DFT results

wurtzite GaN (space group P63mc), Ca on Ga's site, charge +1, spin 1, about Cs symmetry, nucleus: N with 3 Ga at 1.96 to 1.98 Å and 1 Ca at 2.26 Å, with the most spin, mean of 2 alike | r2SCAN on HSE06 geometries (remark: in a test radical the isotropic part was over 25% off the all-electron value) | ¹⁴N Fermi contact hyperfine constant: 18.0 MHz | axial part b of the ¹⁴N hyperfine interaction (A∥ = a$_{iso}$ + 2b): 13.3 MHz
wurtzite AlN (space group #186), complex formed by a Hf-on-Al substitution and the Al vacancy, charge 0, spin 1, about Cs symmetry, nucleus: N with 4 Al at 1.89 to 1.90 Å, 2.89 Å from the atom with the most spin, mean of 2 alike | r2SCAN on HSE06 geometries (remark: in a test radical the isotropic part was over 25% off the all-electron value) | ¹⁴N Fermi contact hyperfine constant: 2.21 MHz | axial part b of the ¹⁴N hyperfine interaction (A∥ = a$_{iso}$ + 2b): 1.08 MHz